formula & space group & method & remark & result \\
\hline
VTi₂C₂N & C2/m & r2SCAN & doubtful: the cell and its end members may not have kept one structure & energy of mixing ΔE_mix (reference states: Ti₃C₂N and V₃C₂N, both in space group Immm) 13.45 meV per atom \\
Al₃In₂Sb₅ & R3̄m & PBEsol & - & electronic density of states near the Fermi level (within about 0.2 eV) 0.588 states/eV per atom \\